{"formula": "amorphous In2O3", "case": "O atom (bonded to 4 In; 3.55 Å from the defect) at an O vacancy holding two H (charge +2; as one H on metal and a hydroxyl; the missing O was bonded to 4 In; nearest metals In at 2.1 Å, In at 2.1 Å, In at 2.4 Å, In at 2.6 Å and In at 3.5 Å)", "xc": "HSE06 on r2SCAN geometries", "remark": "such values missed their lab check; a learned potential made the glass", "NQCC C_Q for ¹⁷O [MHz]": 2.02}